Computed values

Task: estimate the r2SCAN+rVV10 result for one adsorbed Ti atom on a (111)-oriented Pt substrate compressed by 3% along both in-plane directions (remark: the program warned about an electronic state).
Answer: shortest distance to an Pt atom at the most stable adsorption site 2.32 Å, h_ad at the global-minimum site (zero at the clean surface's outermost atom) 1.78 Å, QTAIM (Bader) charge at the minimum-energy site 1.46 e, unsigned Hirshfeld spin moment of the adatom in its ground-state adsorption site 0.00 μ_B and hcp-hollow energy minus fcc-hollow energy -0.010 eV